formula, space group, system, functional, remark, result, measured
La₄PdPtN₄, Cmmm, -, r²SCAN, -, volume 17.8 Å³/atom, -
Li₂ZrF₆ (112̄0), P3̄1m, 10.0 Å slab, HSE06, -, calculated band gap 8.08 eV, -
Ag4SiSe4, Cm, "Co substituting for Ag (site 2 of 3), 1 in 16", PBEsol, -, net spin moment of the cell 2.074 μB; largest spin moment on one atom 1.593 μB, -
Y5CS5, C2/m, -, PBEsol, without LO-TO splitting, top optical phonon 428 cm-1, -
FeF₂, Pbcn, -, PBEsol, not the ground state, net moment 1.33 μB/atom, "FeF2 (amorphous): saturation moment per atom = 1.3 μB (film, approximate; saturated at high field, below 21 K, magnetization)"
GaB₂N₃, Amm2, -, PET-MAD-S 1.6 (machine-learned potential), doubtful: it includes the strain energy of another functional's geometry, energy of formation -0.95 eV/atom, -
Zr₃As₂, Pnma, -, SevenNet-l3i5 (machine-learned potential), -, volume 20.4 Å³/atom, -
delafossite CuAlO₂, R3̄m, "Zr incorporated on the Cu sublattice (ZrCu), 1 of 16 replaced", r²SCAN, -, substitution energy 0.73 eV, -
Cs6K4CuAgSb4, P2/m, -, r²SCAN, -, energy of mixing from Cs3K2AgSb2 and Cs3K2CuSb2 in the R-3m structure 0.891 meV/atom, -
Ti₂MoNi (110), P4/mmm, 4.4 Å slab, HSE06, -, work function 4.21 eV, -
Rb₂NaMnO₄, P2₁/m, "N incorporated on the O sublattice (NO) (site 1 of 3), 1 of 16 replaced", PBEsol, -, substitution energy 3.29 eV, -
TaNb2WSe8, Imm2, "neutral Se vacancy (site 2 of 4), 24-atom cell, from the pure elements", r²SCAN+D3(BJ), doubtful: the cell's symmetry or starting geometry may have kept it from a lower structure, defect formation energy 2.43 eV, -
CdHgZnS3, P21, "(100) surface, 6.0 Å film", r²SCAN+D3(BJ), -, calculated smallest direct gap 2.325 eV, -
AgInSeSO₈, Cm, -, r²SCAN, -, energy of formation -1.18 eV/atom, -
K₂B₂S₇, P1̄, -, DD-r²SCANH, -, calculated widest gap near the Fermi level 4.796 eV; calculated gap between filled and empty levels 4.796 eV, -
Zr2O, P-3m1, "(11-20) surface, 8.2 Å film", r²SCAN, -, density of states within about 0.2 eV of the Fermi level 0.558 states/eV per atom, -